Experiment gives Cu2O (Pn-3m) a band gap of 2.0 eV (bulk). At the HSE06 level, Cu2O [Pn-3m] shows a calculated Eg (direct) of 2.03 eV.
According to HSE06, VO [Pmmn] has a calculated Eg (direct) of 3.59 eV.
According to r2SCAN+rVV10, MgTi2N2Cl4 [C2/m] has an atomic volume of 20 A^3/atom.
According to linear response in PBEsol, BaCdSi [P-6m2] has an electron-phonon coupling constant of 0.39.
At the G₀W₀@r2SCAN level, SrMg2FeH8 [P-3m1] (start: r²SCAN) shows a smallest direct energy gap from single-shot GW with r²SCAN orbitals and eigenvalues of 3.41 eV and a difference between the direct and fundamental band gaps (G0W0 from r2SCAN) of 0.16 eV.
According to r²SCAN, Hf3Zr5Si8O32 [C222] has a calculated band gap of 5.3 eV.
According to PBE, Zr3Fe3Ga2Si [P-62m] has a highest magnetic moment on any atom of 1.37 μ_B, a μ0M of 0.00 T, a spin polarization ratio at the Fermi energy (absolute value) of 0.0 % and an energy by which FM order is favored over the best competing order of -36 meV per magnetic atom.
When NiCr2O4 (Fd-3m) is measured, the saturation moment per atom is 0.043 μB (spinel). At the PBE level, cubic NiCr2O4 shows a magnetic moment of 0.6 Bohr magnetons per atom.
According to r²SCAN, Co3Ni2Zn [P4/mmm] has a mass per unit volume of 9.05 g/cc, an E_hull (compound itself excluded from the hull) of 37 meV per atom, an E_coh of 4.22 eV atom⁻¹ and a N(EF) of 0.57 per eV per atom.
According to r²SCAN, YRu [Pm-3m] has an incompressibility of 119 GPa.
According to r²SCAN, FeVO3 [R3c] has a mass per unit volume of 5.17 g/cc, an E_hull (compound itself excluded from the hull) of 21 meV per atom, an E_coh of 5.74 eV atom⁻¹ and a N(EF) of 0.25 per eV per atom.
At the r²SCAN level, FeSbO3 [Pcca] shows a formation energy from the elements of -1.5 eV atom⁻¹.